Computed values

r²SCAN gives Mg_Al-N_O in rhombohedral lanthanum aluminate (R-3c) (charge +3, C1 symmetry, atom: the defect's N, with 2 O, 1 Mg and 2 La as neighbours) (remark: the defect has a further local mode, which wasn't calculated) a highest single-atom vibrational wavenumber with all other atoms frozen of 885 1/cm, an Einstein-oscillator wavenumber ν̃_E for one atom vibrating along its second-stiffest axis in an otherwise rigid lattice of 753 1/cm and an Einstein wavenumber along the softest principal axis (all other atoms fixed) of 515 1/cm.
r²SCAN gives C_O-Ca_Hf in monoclinic hafnium oxide (charge +2, at a 3-fold site of O, C1 symmetry, atom: the defect's C, with 2 O, 3 Hf and 1 Ca as neighbours) a highest single-atom vibrational wavenumber with all other atoms frozen of 1065 1/cm, an Einstein-oscillator wavenumber ν̃_E for one atom vibrating along its second-stiffest axis in an otherwise rigid lattice of 943 1/cm and an Einstein wavenumber along the softest principal axis (all other atoms fixed) of 451 1/cm.
r²SCAN gives As_Si-O_i in 4H-silicon carbide (4H polytype, charge -1, Cs symmetry, atom: the defect's O, with 3 Si as neighbours) a highest single-atom vibrational wavenumber with all other atoms frozen of 734 1/cm, an Einstein-oscillator wavenumber ν̃_E for one atom vibrating along its second-stiffest axis in an otherwise rigid lattice of 726 1/cm and an Einstein wavenumber along the softest principal axis (all other atoms fixed) of 514 1/cm.
r²SCAN gives Y_Zr-H_i in ordered Hf0.5Zr0.5O2 (Pc) (polar orthorhombic phase, Hf and Zr in alternate (001) planes, charge 0, C1 symmetry, atom: the defect's H, with 1 O, 1 Y and 1 Hf as neighbours) a highest single-atom vibrational wavenumber with all other atoms frozen of 3473 1/cm, an Einstein-oscillator wavenumber ν̃_E for one atom vibrating along its second-stiffest axis in an otherwise rigid lattice of 928 1/cm and an Einstein wavenumber along the softest principal axis (all other atoms fixed) of 795 1/cm.
r²SCAN gives C_O-H_i in alpha-alumina (charge -1, C1 symmetry, atom: the defect's H, with 1 C and 1 Al as neighbours) a highest single-atom vibrational wavenumber with all other atoms frozen of 3101 1/cm, an Einstein-oscillator wavenumber ν̃_E for one atom vibrating along its second-stiffest axis in an otherwise rigid lattice of 1142 1/cm and an Einstein wavenumber along the softest principal axis (all other atoms fixed) of 827 1/cm.
r²SCAN gives interstitial H next to interstitial N in wurtzite GaN (P63mc) (charge 0, C1 symmetry, atom: the defect's N, with 1 N and 2 Ga as neighbours) a highest single-atom vibrational wavenumber with all other atoms frozen of 867 1/cm, an Einstein-oscillator wavenumber ν̃_E for one atom vibrating along its second-stiffest axis in an otherwise rigid lattice of 790 1/cm and an Einstein wavenumber along the softest principal axis (all other atoms fixed) of 338 1/cm.
r²SCAN gives Si_Ga-Va_Ga in IGZO (P2/m) (Ga and Zn ordered in rows, charge -2, C1 symmetry, atom: the defect's Si, with 4 O as neighbours) a highest single-atom vibrational wavenumber with all other atoms frozen of 706 1/cm, an Einstein-oscillator wavenumber ν̃_E for one atom vibrating along its second-stiffest axis in an otherwise rigid lattice of 614 1/cm and an Einstein wavenumber along the softest principal axis (all other atoms fixed) of 541 1/cm.
HSE06 at r2SCAN's lattice gives the point defect C_i in β-silicon nitride (charge -2, C1 symmetry, atom: the defect's C, with 1 N and 3 Si as neighbours) a highest single-atom vibrational wavenumber with all other atoms frozen of 932 1/cm.
r²SCAN predicts that As on Si's site next to interstitial N in diamond cubic Si (Fd-3m) (charge 0, Cs symmetry, atom: the defect's N, with 3 Si as neighbours) has a highest single-atom vibrational wavenumber with all other atoms frozen of 910 1/cm, an Einstein-oscillator wavenumber ν̃_E for one atom vibrating along its second-stiffest axis in an otherwise rigid lattice of 553 1/cm and an Einstein wavenumber along the softest principal axis (all other atoms fixed) of 247 1/cm.
r²SCAN predicts that the point defect O_Se in 2H-tungsten diselenide (P63/mmc) (2H polytype, at the measured lattice, charge 0, C3v symmetry, atom: the defect's O, with 3 W as neighbours) has a highest single-atom vibrational wavenumber with all other atoms frozen of 512 1/cm, an Einstein-oscillator wavenumber ν̃_E for one atom vibrating along its second-stiffest axis in an otherwise rigid lattice of 478 1/cm and an Einstein wavenumber along the softest principal axis (all other atoms fixed) of 475 1/cm.
r²SCAN gives Ga_Ge-H_i in rutile germanium dioxide (charge 0, C1 symmetry, atom: the defect's H, with 1 O as neighbours) a highest single-atom vibrational wavenumber with all other atoms frozen of 3285 1/cm, an Einstein-oscillator wavenumber ν̃_E for one atom vibrating along its second-stiffest axis in an otherwise rigid lattice of 1253 1/cm and an Einstein wavenumber along the softest principal axis (all other atoms fixed) of 818 1/cm.
r²SCAN gives C_O-Mg_Zr in m-zirconia (charge +2, at a 3-fold site of O, C1 symmetry, atom: the defect's C, with 2 O, 1 Mg and 2 Zr as neighbours) a highest single-atom vibrational wavenumber with all other atoms frozen of 1060 1/cm, an Einstein-oscillator wavenumber ν̃_E for one atom vibrating along its second-stiffest axis in an otherwise rigid lattice of 887 1/cm and an Einstein wavenumber along the softest principal axis (all other atoms fixed) of 522 1/cm.
HSE06 at r2SCAN's lattice predicts that C_O-S_O in low quartz (silica) (charge 0, C1 symmetry, atom: the defect's C, with 1 S and 2 Si as neighbours) has a highest single-atom vibrational wavenumber with all other atoms frozen of 1010 1/cm.
r²SCAN gives the point defect N_O in beta-gallium oxide (C2/m) (charge +2, at a 3-fold site of O, C1 symmetry, atom: the defect's N, with 1 O and 2 Ga as neighbours) a highest single-atom vibrational wavenumber with all other atoms frozen of 839 1/cm, an Einstein-oscillator wavenumber ν̃_E for one atom vibrating along its second-stiffest axis in an otherwise rigid lattice of 653 1/cm and an Einstein wavenumber along the softest principal axis (all other atoms fixed) of 365 1/cm.
r²SCAN predicts that interstitial H in C (Fd-3m) (charge 0, D3d symmetry, atom: the defect's H, with 2 C as neighbours) has a highest single-atom vibrational wavenumber with all other atoms frozen of 2654 1/cm, an Einstein-oscillator wavenumber ν̃_E for one atom vibrating along its second-stiffest axis in an otherwise rigid lattice of 1050 1/cm and an Einstein wavenumber along the softest principal axis (all other atoms fixed) of 1046 1/cm.
r²SCAN predicts that S_As-Si_As in ZB gallium arsenide (charge 0, Cs symmetry, atom: the defect's S, with 4 Ga as neighbours) has a highest single-atom vibrational wavenumber with all other atoms frozen of 244 1/cm, an Einstein-oscillator wavenumber ν̃_E for one atom vibrating along its second-stiffest axis in an otherwise rigid lattice of 237 1/cm and an Einstein wavenumber along the softest principal axis (all other atoms fixed) of 224 1/cm.